First-principles data

r²SCAN+rVV10 run on PtBi2Se (R-3m) finished: interband imaginary permittivity ε″ at 3 eV = 14, interband imaginary permittivity ε″ at 5 eV = 3.9
r2SCAN run on CrVSe3 (P2_1/m, no. 11) finished: shear elastic modulus = 38.0 GPa, modulus of elasticity in tension = 94.0 GPa, Poisson's ratio (μ) = 0.24, crystallographic density Dx = 5.57 g/cm³, bulk modulus = 58.3 GPa, universal elastic anisotropy index = 0.44
r²SCAN+rVV10 run on C10H12Br4CoN2 (P-1) finished: effective mass mn* for electrons 2° away from the a axis = 8.2 m_e
r2SCAN run on Y4FeBi (C2/c, no. 15) finished: net magnetization = 0.00 μ_B/atom
r2SCAN run on KMo2P3O14 (P21) finished: shortest P–O distance = 1.49 Å, shortest Mo–O distance = 1.69 Å, shortest K–O distance = 2.67 Å
r2SCAN run on TiGaAl2 (I4/mmm, no. 139) finished: Bader partial charge averaged over Ti sites = 1.05 e, Bader partial charge averaged over Ga sites = -0.92 e, Bader partial charge averaged over Al sites = -0.06 e
r2SCAN run on Zr3Fe2Co (P4/mmm) finished: crystallographic density Dx = 7.47 g/cm³
HSE06 run on MnTi(SO4)3 (R3c) finished: max abs(m) in Mn atomic spheres = 4.28 μ_B
r²SCAN+rVV10 run on KNa2Sb (Fm-3m, no. 225) finished: B/G ratio = 1.37, speed of sound (longitudinal) = 3.80 km/s, shear-wave speed cs = 2.31 km/s, vm = 2.56 km/s, θ_Debye = 250 K, minimum phonon thermal conductivity = 0.51 W/mK
r²SCAN+rVV10 run on C20H15BrO3S (P21) finished: effective hole mass parallel to a = 5.6 m_e, m*h,b = 10 m_e
r²SCAN+U run on KNp(AsO4)2 (C2/m, no. 12) finished: Np-site μ_spin magnitude (incl. SOC) = 1.67 μ_B, spin contribution to the total magnetic moment with SOC = 1.87 μB per formula unit
r2SCAN run on V6Mo (C2/m, no. 12) finished: occupation n_3d per V atom = 4.0, vanadium 3d band centre (filled states only, Fermi level at zero) = -1.45 eV, occupation n_4d per Mo atom = 5.5, molybdenum 4d band centre (filled states only, Fermi level at zero) = -2.23 eV